DFT results

## Hf4C3N (Pm-3m), Ta substituting for Hf (next to 6 C), 1 in 16
GGA-PBEsol results
density of electronic states g(E) within roughly 0.4 eV on either side of the Fermi level: 0.199 states/eV per atom

## ZrReSi (P31m), neutral H_i center, 27-atom supercell
r²SCAN results
density of electronic states g(E) within roughly 0.4 eV on either side of the Fermi level: 0.175 states/eV per atom